Simulation summary

According to ωB97M-V//r2SCAN+rVV10, an inhibitor layer of butylsilane (bound by SiH3(nBu) + H* → SiC4H11* + H2) on amorphous HfO2 film surface with an areal OH density of 6.7/nm² (A = 1.19 nm² per cell) (remark: r2SCAN+rVV10 missed its lab check on layers' densities and losses; one patch of a glass that a learned potential made; this layer may not form) has a saturation uptake per unit area, until sites run out or further molecules gain over 0.6 eV less than the first of 4.2 molecules per nm².
According to RPBE//r2SCAN+rVV10, an inhibitor layer of pinacolborane (bound by HBpin → HBpin*) on clean (100) surface of TiN (A = 1.78 nm² per cell) (remark: r2SCAN+rVV10 missed its lab check on layers' densities and losses; its electronic state is in doubt) has a saturation uptake per unit area, until sites run out or further molecules gain over 0.5 eV less than the first of 2.2 molecules per nm².